Calculated properties

| Compound | System | Method | Result |
|---|---|---|---|
| CO adlayer on the Ru(0001) surface | 1.02 nm² of surface per periodic cell | rev-vdW-DF2 | φ (coverage 12.8 nm⁻²) 7.05 eV; average QTAIM (Bader) charge per adsorbate at 12.8 nm⁻² -0.24 e; φ (coverage 15.7 nm⁻²) 7.84 eV; average QTAIM (Bader) charge per adsorbate at 15.7 nm⁻² -0.26 e |
| (321) surface of molybdenum covered with adsorbed ethylbenzene | 1.67 nm² cell, PhEt: ethylbenzene | rev-vdW-DF2 | φ (coverage 2.4 nm⁻²) 3.23 eV; average QTAIM (Bader) charge per adsorbate at 2.4 nm⁻² -1.34 e |